Calculated properties

Ta<sub>5</sub>NbW<sub>6</sub> (space group Immm, no. 71)
functional: DFT (LDA)
density of states within about 0.4 eV of the Fermi energy: 0.735 states/eV per atom

Fe<sub>2</sub>Pd<sub>5</sub> (space group C2/c, no. 15)
functional: HISS
density of states within about 0.4 eV of the Fermi energy: 0.254 states/eV per atom
spin polarization around the Fermi energy: -27.71 %
maximum spin magnetic moment on a single atom: 3.602 μB

orthorhombic MnAl<sub>6</sub>, Li<sub>Mn</sub> defect, 1/4 substitution
functional: r²SCAN+rVV10
density of states within about 0.4 eV of the Fermi energy: 0.341 states/eV per atom

ZrPt<sub>6</sub>Ag (space group P4/mmm, no. 123), Pt<sub>Ag</sub>[0] defect, 32-atom supercell
functional: DFT-r2SCAN
density of states within about 0.4 eV of the Fermi energy: 0.774 states/eV per atom

HfTiSi (space group P31m)
functional: HSEsol
density of states within about 0.4 eV of the Fermi energy: 0.404 states/eV per atom

V<sub>15</sub>Al (space group Pm-3m, no. 221), Va<sub>V</sub>[0] defect (site 3 of 4), 32-atom supercell
functional: AM05
density of states within about 0.4 eV of the Fermi energy: 1.424 states/eV per atom

ordered Zr<sub>0.25</sub>Ti<sub>0.75</sub>Fe (space group P4/mmm, no. 123), Vac<sub>Ti</sub>[0] defect (site 3 of 3), 32-atom supercell
functional: HSEsol
remark: doubtful
density of states within about 0.4 eV of the Fermi energy: 0.266 states/eV per atom

Ra2SrPtO6 (space group Fm-3m), Cs substituting for Ra, 1 in 8
functional: DFT-PBEsol
density of states within about 0.4 eV of the Fermi energy: 0.664 states/eV per atom

tungsten monohydride (space group P-3m1, no. 164)
functional: DFT-PBEsol
density of states within about 0.4 eV of the Fermi energy: 0.367 states/eV per atom

Ta<sub>5</sub>Ru<sub>7</sub> (space group P-3m1, no. 164)
functional: DFT-r2SCAN
density of states within about 0.4 eV of the Fermi energy: 1.029 states/eV per atom

CaNb3O6 (space group Immm), V substituting for Nb (6-fold site), 1 in 12
functional: DFT-HSE06
remark: doubtful: the cells may be in different spin or electronic states, so their differences needn't come from the stated change
density of states within about 0.4 eV of the Fermi energy: 0.093 states/eV per atom

NbMo<sub>3</sub>S<sub>4</sub>Se<sub>4</sub> (space group Pmm2, no. 25), I<sub>S</sub> defect (next to 3 Mo), 1/16 substitution
functional: rVV10
density of states within about 0.4 eV of the Fermi energy: 0.293 states/eV per atom

Mo<sub>5</sub>CuAl<sub>2</sub> (space group P-4m2, no. 115)
functional: optPBE-vdW
density of states within about 0.4 eV of the Fermi energy: 0.642 states/eV per atom

monoclinic Bi2SnCe (space group C2/m)
functional: DFT-PBEsol
density of states within about 0.4 eV of the Fermi energy: 2.291 states/eV per atom

LaNiGa (space group P6<sub>3</sub>/mmc, no. 194), Vac<sub>Ni</sub>[0] defect, 24-atom supercell
functional: DFT-HSE06
density of states within about 0.4 eV of the Fermi energy: 0.831 states/eV per atom

D019 Ti<sub>3</sub>Sn (space group P6<sub>3</sub>/mmc, no. 194), Pb<sub>Sn</sub> defect, 25% Pb substitution
functional: r²SCAN+rVV10
density of states within about 0.4 eV of the Fermi energy: 1.112 states/eV per atom